First-principles data

Q: What does r2SCAN give for an O atom (bonded to 2 Ga and 1 Zn; 3.61 Å from the defect) at an O vacancy holding one H (charge -1; as H on metal; the missing O was bonded to 2 In and 1 Zn; nearest metals In at 2.1 Å, In at 2.1 Å, Zn at 2.2 Å, Zn at 2.7 Å and Zn at 3.6 Å) in amorphous InGaZnO4 of low density (4.75 g/cm³) (remark: such values missed their lab check; a learned potential made the glass; metals trap two of the electrons, and in HSE06 such forms are almost never as stable as charge +1)?
A: The C_Q (e²qQ/h) of ¹⁷O is -4.82 MHz and the quadrupolar asymmetry is 0.77.

Task: estimate the r²SCAN+rVV10 result for an inhibitor layer of ethanol (bound by EtOH → C2H5O* + ½ H2) on bare Ru(0001) (1.57 nm² cell) (remark: this method missed its lab check on layers' densities and losses).
Answer: reaction energy per molecule for raising the grafting density from 0 to 0.6 nm⁻² -1.15 eV, reaction energy per molecule for raising the grafting density from 0.6 to 1.3 nm⁻² -1.04 eV, reaction energy per molecule for raising the grafting density from 1.3 to 1.9 nm⁻² -1.03 eV, reaction energy per molecule for raising the grafting density from 1.9 to 2.5 nm⁻² -1.01 eV, reaction energy per molecule for raising the grafting density from 2.5 to 3.8 nm⁻² -0.93 eV and reaction energy per molecule for raising the grafting density from 3.8 to 4.4 nm⁻² -0.94 eV

Task: estimate the scalar-relativistic r²SCAN result for the manganese–niobium neutral-atom pair in isolation (lowest electronic state found, the interaction energy over the bare nuclei's repulsion) (remark: not checked against measurements).
Answer: V(r)/[Z₁Z₂e²/(4πε₀r)] at a separation of 0.25 Å 0.177, V(r)/[Z₁Z₂e²/(4πε₀r)] at a separation of 0.3 Å 0.140, V(r)/[Z₁Z₂e²/(4πε₀r)] at a separation of 0.35 Å 0.109, V(r)/[Z₁Z₂e²/(4πε₀r)] at a separation of 0.4 Å 0.0864, V(r)/[Z₁Z₂e²/(4πε₀r)] at a separation of 0.45 Å 0.0698 and V(r)/[Z₁Z₂e²/(4πε₀r)] at a separation of 0.5 Å 0.0567

Q: What does ωB97M-V without VV10//ωB97X-D3(BJ) give for gaseous InH2(SMe) (name: dihydrido(methanethiolato)indium)?
A: The dipole moment is 1.47 D.

Task: estimate the rev-vdW-DF2 result for the decomposition of adsorbed Ta(NH$_3$)Cl$_2$ to adsorbed Ta(NH$_2$)Cl$_2$ and adsorbed H on the nitrogen-terminated (10$\bar{1}$1) face of ε-TaN (remark: this method missed its lab check).
Answer: intrinsic activation energy of the surface step, from the adsorbed reactant 0.70 eV

Task: estimate the HSE06-D3(BJ)//r²SCAN+rVV10 result for the etch step (*Ge)2(*SiCl)SiCl + HCl(g) → (*Ge)(*SiCl)SiCl2 + *GeH (HCl breaking the Si-Ge back bond; Ge in place of two of the site's Si neighbours) on Cl-Si(100) surface (2×1, 1 Cl on each dimer atom) (1.18 nm² cell) (remark: its k-points omit Γ, so the gap may be too wide).
Answer: calculated HOMO–LUMO gap of the thin slab before the step, including surface states 1.95 eV, slab HOMO energy vs. vacuum before the reaction step -6.48 eV, slab conduction band minimum (CBM) including surface states, relative to vacuum, before reaction -4.54 eV, calculated thin-slab band gap including surface states at the transition state 1.94 eV and calculated HOMO–LUMO gap of the thin slab with the reaction products adsorbed, including surface states 2.03 eV

Task: estimate the PBEsol result for the band of the bend of OH bonded to Si (mixed with the motion of the slab's own bonds; the 3rd highest in wavenumber of 3 such; one mode per cell) at the reacting site after the step O-H* + HfCp(NMe2)3 → O-Hf(C5H5)(NMe2)2* + HNMe2 on α-cristobalite SiO$_2$(101) surface with 4.9 single silanol groups per nm² (1.6 nm² cell) (remark: such values missed their lab check in r2SCAN+rVV10; the product may have lower forms).
Answer: ν̃_harm 978 1/cm

Q: What does transition-state theory on ωB97M-V//PBE0-D3(BJ) give for the gas-phase reaction SiH3(NiPr2) + HF → SiH3F + HNiPr2 (remark: not checked against measurements; the barrier from the reactants' complex may be much higher)?
A: The decadic logarithm of the rate per molecule (s⁻¹) at T = 200 °C with 100 Pa of the co-reactant is 0.9, the decadic logarithm of the rate per molecule (s⁻¹) at T = 300 °C with 100 Pa of the co-reactant is 1.1 and the decadic logarithm of the rate per molecule (s⁻¹) at T = 400 °C with 100 Pa of the co-reactant is 1.2.

Task: estimate the ωB97X-D3(BJ) result for the reactant complex of the gas-phase ligand exchange Pt(MeCp)(CH3)3 + AlCl3 → Pt(CH3)3Cl + Al(MeCp)Cl2 (singlet).
Answer: r_Pt–C (bond cleaved in the reaction) 2.33 angstrom, MBO of the Pt–C bond that breaks in the reaction 1.11, r_Al–Cl (bond cleaved in the reaction) 2.11 angstrom, MBO of the Al–Cl bond that breaks in the reaction 1.16, Pt-Cl internuclear distance for the bond formed in going from reactants to products 5.25 angstrom and Mayer bond order of the new Pt–Cl bond made by the reaction 0.00

Q: What does r²SCAN ΔSCF give for an In atom (with a share of the trapped electrons; neighbours O at 2.13, 2.14, 2.17 and 2.20 Å; nearest metal Zn at 2.68 Å; 2.29 Å from the defect) at an O vacancy (charge 0; the missing O was bonded to 1 In and 4 Zn; nearest metals Zn at 1.7 Å, Zn at 1.7 Å, In at 2.3 Å, Zn at 2.3 Å and Zn at 2.4 Å) in amorphous oxide of In and Zn in the atomic ratio 1:5 (remark: not checked against measurements; a learned potential made the glass; it may ionize in a larger cell)?
A: The In 3d core-level binding energy shift relative to the In average in the defect-free film is -0.31 eV.

Task: estimate the r²SCAN+rVV10//rev-vdW-DF2 result for surface decomposition of SiH$_3$Cl* to SiH$_2$Cl* + H* on the Si termination of NiSi$_2$(111) (remark: not checked against measurements).
Answer: Δ$_r$E for separately adsorbed species -0.97 eV

Task: estimate the r²SCAN+rVV10 result for a free-standing Hf$_{0.5}$Zr$_{0.5}$O$_2$ slab (parent phase: tetragonal P42/nmc, orientation: (110), cation layers: 6) (indexed on a 3.6 × 3.6 × 5.2 Å cell, Hf and Zr in alternate planes, with 2 × (O added as a peroxide) on each face per 26 Å² cell) (remark: the same calculation in HSE06 missed its lab check; it may have no barrier to the lower form; only metastable; the k-mesh can miss a band edge).
Answer: mean bulk-based ionization potential (IP) of the top and bottom surfaces 9.59 eV

Q: What does ωB97M-V//ωB97X-D3(BJ) give for the dissociative attachment of a free electron to AuBr$_2$ (gas phase, products AuBr⁻ and Br) (remark: not checked against measurements)?
A: The thermochemical threshold at 0 K is -0.09 eV.

Q: What does r²SCAN + defect scattering theory give for interstitial Si in ScSi [Cmcm] (remark: not checked against measurements)?
A: The average residual resistivity per at.% over crystal directions, dilute limit is 46.4 μΩ cm per at.%, the specific residual resistivity along the a axis (dilute limit) is 73.7 μΩ cm per at.%, the dilute-limit defect resistivity per at.% for current along b is 52.3 μΩ cm per at.% and the dilute-limit defect resistivity per at.% for current along c is 13.1 μΩ cm per at.%.

Q: What does r²SCAN+rVV10 give for the reaction N-SiH2Cl* + NH3 → N-SiH2(NH2)* + HCl (co-reactant's ligand exchange; following N-H* + SiH2Cl2 → N-SiH2Cl* + HCl; the grafted Si is bonded to one NH of the surface) on β-Si$_3$N$_4$ (0001) surface with NH$_2$ and NH densities of 6.0 and 6.0 nm⁻², respectively (1.50 nm² cell) (remark: not checked against measurements)?
A: The adsorption energy of the reactant before it reacts (negative values mean binding) is -0.32 eV, the energy of the separated products relative to the separated reactants is 0.61 eV, the E(adsorbed products) − E(separated reactants), before desorption is -0.02 eV and the product desorption energy is 0.63 eV.

Task: estimate the r2SCAN result for a single Ga atom inserted into an amorphous SiCN:H network with 39 at.% H (charge +2, mean over cells' lowest sites) (remark: the glass is a bond-switching model; charge or spin leaves the guest in some cells).
Answer: Bader charge of Ga 0.94 e and net spin magnetization 1 μB